Q: What does r2SCAN meta-GGA give for Mn7Ru3 in P21?
A: The shear modulus is 69 GPa and the Young's modulus is 176 GPa.

Q: What does r2SCAN meta-GGA give for HfCu5Al7 in Imm2?
A: The net magnetic moment μ is 0.00 Bohr magnetons per atom.

Q: What does DFT-LDA give for B2 ZrPd?
A: The volume is 17.6 Å^3/atom.

Q: What does r2SCAN meta-GGA give for ThNiSi2 in Cmcm?
A: The K_0 is 143 GPa.